DFT results

W-for-Si substitution at the Σ5 (310)[001] STGB of fluorite-structured CoSi₂, segregant areal density 1.12 nm^-2 by r²SCAN (remark: not checked against measurements; a lower structure may exist) -> E_seg at the most stable site vs. the same site type in bulk CoSi₂ (negative if bound) -0.65 eV